crystal & symmetry & system & functional & calculated band gap [eV] \\
\hline
tetragonal BeZn$_{3}$Te$_{4}$ & I-42m, No. 121 & -2% biaxial strain in the (001) plane & DSH & 2.92 \\